First-principles data

According to DFT-r2SCAN, the (10-1) surface of FePtSb4 [P2/m] has a surface energy of 0.97 J/m².

According to DFT-r2SCAN, the (130) surface of La4N3F [Cmmm] has a surface energy of 0.91 J/m².

At the DFT-r2SCAN level, a (110)-oriented surface of pyrochlore lutetium pyrogermanate [Fd-3m] (remark: may be polar) shows a surface energy of 1.78 J/m².

At the DFT-r2SCAN level, a (24-1)-oriented surface of CuIn$_{4}$Li$_{3}$Mg$_{8}$S$_{16}$ [Cm] shows a surface energy of 0.60 J/m².

According to DFT-r2SCAN, the (0001) surface of Hf4PdC3 [R-3m] has a surface energy of 1.68 J/m².

According to r²SCAN+rVV10, a (211)-oriented surface of Ca$_{8}$N$_{5}$ [F-43m] has a surface energy of 0.92 J/m².

At the r²SCAN+rVV10 level, a (10-14)-oriented surface of H$_{3}$Pd$_{4}$ [R-3m] shows a surface energy of 1.15 J/m².

At the DFT-r2SCAN level, a (12-1)-oriented surface of Ag$_{2}$AlGaO$_{4}$ [P2/c] shows a surface energy of 0.89 J/m².

At the DFT-r2SCAN level, a (110)-oriented surface of Heusler AlNbRu$_{2}$ shows a surface energy of 2.79 J/m².

At the r²SCAN+rVV10 level, a (11-1)-oriented surface of Ga$_{2}$S$_{5}$ [C2/m] (remark: perhaps lowered by a distortion) shows a surface energy of 0.23 J/m².

At the r²SCAN+rVV10 level, a (001)-oriented surface of As$_{2}$CsNi$_{2}$ [C2/m] (no spin) shows a surface energy of 0.47 J/m².

At the DFT-r2SCAN level, a (301)-oriented surface of Bi$_{2}$S$_{2}$Se [Pnma] shows a surface energy of 0.18 J/m².

According to r²SCAN+rVV10, a (30-31)-oriented surface of Ga$_{3}$Y [P6$_{3}$/mmc] has a surface energy of 1.27 J/m².

At the r²SCAN+rVV10 level, the (01-18) surface of CdInPS [R3m] shows a surface energy of 0.72 J/m².

At the DFT-r2SCAN level, a (112)-oriented surface of Mn$_{2}$NbNi$_{9}$ [P4/mmm] shows a surface energy of 2.39 J/m².

According to r²SCAN+rVV10, a (111)-oriented surface of LiSbSc [P4/nmm] has a surface energy of 0.79 J/m².

At the r²SCAN+rVV10 level, a (01-12)-oriented surface of Al$_{2}$S$_{6}$Zn$_{3}$ [R3] shows a surface energy of 0.87 J/m².

At the DFT-r2SCAN level, a (112)-oriented surface of N$_{2}$NbSm [Pnma] shows a surface energy of 1.57 J/m².

According to DFT-PBEsol, a (011)-oriented surface of CuGeSi$_{2}$Sr$_{2}$ [Fmmm] has a surface energy of 1.02 J/m².

According to DFT-r2SCAN, a (10-10)-oriented surface of Gd$_{3}$Pd$_{2}$Tl$_{3}$ [P-62m] has a surface energy of 1.02 J/m².

At the DFT-r2SCAN level, a (01-11)-oriented surface of scandium tellurate [P321] (remark: may be polar) shows a surface energy of 1.35 J/m².

At the r²SCAN+rVV10 level, the (111) surface of UB4 [P4/mbm] shows a surface energy of 2.60 J/m².

According to r²SCAN+rVV10, a (021)-oriented surface of Ba$_{2}$BiInS$_{5}$ [Cmc2$_{1}$] has a surface energy of 0.68 J/m².

At the DFT-r2SCAN level, a (210)-oriented surface of AlN$_{2}$Y [Pna2$_{1}$] shows a surface energy of 1.55 J/m².

According to r²SCAN+U, the (001) surface of Ni2CrO2(BO3) [Pbam] has a surface energy of 1.50 J/m².

At the DFT-r2SCAN level, a (010)-oriented surface of La$_{2}$Ni$_{3}$ [Cmce] (no spin) shows a surface energy of 0.80 J/m².

According to DFT-r2SCAN, a (101)-oriented surface of In$_{2}$Ru [P4/mmm] has a surface energy of 1.22 J/m².

According to DFT-r2SCAN, a (211)-oriented surface of indium(III) oxide [Pbcn] has a surface energy of 1.41 J/m².

At the DFT-r2SCAN level, a (101)-oriented surface of Ba$_{2}$In [Pnma] shows a surface energy of 0.44 J/m².

At the r²SCAN+rVV10 level, a (001)-oriented surface of AgCsTe$_{3}$Zr [P2$_{1}$/m] shows a surface energy of 0.35 J/m².

At the DFT-r2SCAN level, the (107) surface of Sr3Mg2O5 [Immm] shows a surface energy of 0.80 J/m².

At the DFT-r2SCAN level, a (101)-oriented surface of Hg$_{7}$Mg$_{8}$PbS$_{32}$Zn$_{16}$ [P-42m] shows a surface energy of 0.43 J/m².